Simulation summary

Compound & System & Functional & Remark & Lower limit of log10 of the uptake rate on Mo(110) over that on TiO2 (150 °C) & Lower limit of log10 of the uptake rate on Mo(110) over that on TiO2 (250 °C) & Upper limit of log10 of the uptake rate on Mo(110) over that on TiO2 (150 °C) & Upper limit of log10 of the uptake rate on Mo(110) over that on TiO2 (250 °C) \\
\hline
clean Mo(110) compared with amorphous TiO$_2$ with an OH density of 4.1 nm⁻² & initial uptake of bis(cyclopentadienyl)dihydridomolybdenum with no inhibitor, precursor pressure of 10 Pa & transition-state theory on optB88-vdW//r2SCAN+rVV10 (no better than guessing on published processes) & r2SCAN+rVV10 missed its lab check on sticking probabilities; first steps on ideal surfaces, not a film's selectivity; one patch of a glass that a learned potential made; the limits are for a further step that takes 1 s or no time; this approach missed its lab check on selectivity; uptake on Mo(110) may be too high & 0.0 & 0.0 & 1.4 & 1.8 \\